Q: What does PET-OMAD-S (machine-learned potential) give for orthorhombic WHfSiC (space group Pmmm, orthorhombic)?
A: The formation energy is 0.29 eV per atom.

Task: estimate the r2SCAN result for tetragonal WSO6 (space group P4mm, tetragonal) (remark: doubtful).
Answer: electron effective mass 0.57 electron masses